Simulation summary

BaC5Ga4 (P-1)
functional: r²SCAN+rVV10
E_form: -0.21 eV/atom

As2Ba3CdO5Sc2Zn (I-4m2), light: sun, lifetime: 1, gap: HSE06, bands: semilocal
functional: a photovoltaic cell's simulation (drift-diffusion, with HSE06's gap and AMSET on r²SCAN's bands)
solar cell efficiency: 6.2 %
V_oc under sunlight: 0.69 V
I_sc per watt of incident sunlight: 143 mA/W
FF (solar illumination): 64 %